DFT results

formula  space group  method  result
monoclinic Mg₃Rb₂Br₈  C2/m  r2SCAN+rVV10  nearest neighbours (Mg–Br) 2.63 Å; nearest neighbours (Rb–Br) 3.32 Å
monoclinic Sn₂AlAu₃  Pm  r²SCAN  field gradient Vzz (Al) 1.78 ×10²¹ V/m²; field gradient's asymmetry (Al) 0.43; quadrupole coupling size (Al) 6.32 MHz; highest NQR line (Al) 1.83 MHz